Computed values

* Sb₂TeI (space group #166), start: HSE06: G₀W₀@HSE06 (with r²SCAN's spin-orbit coupling added) lowest direct HSE06+G0W0 bandgap with SOC 0.39 eV, minimum direct gap minus fundamental gap (G0W0 on HSE06, with spin-orbit coupling) 0.00 eV
* anti-K2NiF4-type Ca₄Bi₂O, start: HSE06: G₀W₀@HSE06 (with r²SCAN's spin-orbit coupling added) lowest direct HSE06+G0W0 bandgap with SOC 1.78 eV, minimum direct gap minus fundamental gap (G0W0 on HSE06, with spin-orbit coupling) 0.26 eV